the cleavage of the Si–O bond in the borosilicate glass model cluster Si(OH)3-OB(OH)2 by aqueous HF (3 additional explicit H₂O, etchant at 1 mol L⁻¹, associative reaction path) was studied in ωB97M-V/C-PCM//B3LYP-D4 (remark: this method missed its lab check; the change with temperature is unreliable), where its common logarithm of the transition-state theory (TST) rate per bond per second in 1 molar etchant at 80 °C equals 1.3.
the reaction SiHF2* → SiF2* + H* on Mo(111) was studied in RPBE//rev-vdW-DF2, where its forward activation barrier from the adsorbed reactant equals 0.29 eV.